Al2N3Y (P2_1/m), (100) slab, 16.7 Å film / PBE (remark: doubtful: it includes the strain energy of another functional's geometry) / γ_surf 2.82 J/m2
CN3Ti8 (Cmmm), (100) slab, 3.5 Å film / PET-OMat-S (machine-learned potential) / γ_surf 2.25 J/m2
GaAlPSb (R3m), (11-20) surface, 6.2 Å film / PET-OMat-S (machine-learned potential) / γ_surf 0.52 J/m2
Pb3S2Se (Immm), (010) slab, 9.0 Å film / LDA (remark: doubtful: it includes the strain energy of another functional's geometry) / γ_surf 0.37 J/m2